First-principles data

crystal	space group	system	method	remark	result
orthorhombic SeTiO4	Cmmm, #65	-	PET-MAD-S 1.6 (machine-learned potential)	-	Voigt–Reuss–Hill shear modulus 70.52 GPa; VRH Young's modulus 184.8 GPa; VRH Poisson's ratio 0.310; longitudinal sound velocity vl (polycrystalline) 7.285 km s⁻¹; speed of sound (shear waves, polycrystal) 3.820 km s⁻¹; ΘD (elastic) 573.2 K
SrCuO2	Cmcm	-0.5% biaxial strain in the (001) plane	GGA-PBE	doubtful	mean biaxial stress (tension positive) -0.868 GPa
trigonal chromium molybdenum nitride (CrMoN2)	P-3m1, #164	-	PW91	-	near-Fermi-level density of states (DOS, window half-width ≈ 0.2 eV) 0.654 states/eV per atom; average vF 4.487 10⁵ m/s
tetragonal Sb2GaAs3	I-4m2, #119	in the unit cell of In2GaAs3	LDA	-	average nearest-neighbor distance ⟨dNN⟩ 2.508 Å; average nearest-neighbor distance at the 4-coordinate Sb site 2.659 Å
trigonal lutetium yttrium oxide (LuYO3)	P3m1, #156	-	LDA	-	electron band mass 0.79 mₑ
trigonal Hg2Zn2S3Se	P3m1, #156	-	r²SCAN	-	incompressibility 62 GPa
monoclinic intermetallic Au2PdSn	C2/m, #12	pressurized to 0.5 GPa	GGA-PBEsol	-	near-Fermi-level density of states (DOS, window half-width ≈ 0.2 eV) 0.420 states/eV per atom; average vF 8.389 10⁵ m/s
orthorhombic B3P2As	Imm2, #44	-	PET-OMat-S+D3(BJ) (machine-learned potential)	-	Voigt–Reuss–Hill shear modulus 141.4 GPa; VRH Young's modulus 322.5 GPa; VRH Poisson's ratio 0.140; Vickers hardness (empirical model) 21.35 GPa; longitudinal sound velocity vl (polycrystalline) 9.341 km s⁻¹; speed of sound (shear waves, polycrystal) 6.041 km s⁻¹
rhombohedral SbAlPAs	R3m, #160	-	LDA	-	near-Fermi-level density of states (DOS, window half-width ≈ 0.2 eV) 0.136 states/eV per atom
tetragonal ZrGeO4	I-4m2, #119	-	revTPSS	-	calculated Eg 3.0 eV
monoclinic BiSbTe3	Cm, #8	-	PBEsol+D3	doubtful: it includes the strain energy of another functional's geometry	relative energy vs. P2/m ordering 0.742 meV/atom
rhombohedral CsSbF6	R-3, #148	-	PBE0	-	calculated lowest direct band-gap energy E_dir 7.908 eV